{"formula": "cubic PbS(100)/rhombohedral Ba₂BiSbO₆(01-12) heterointerface", "xc": "r²SCAN+rVV10 with HSE06 band edges", "valence offset (film less substrate) [eV]": 1.10, "conduction offset (film less substrate) [eV]": -1.19}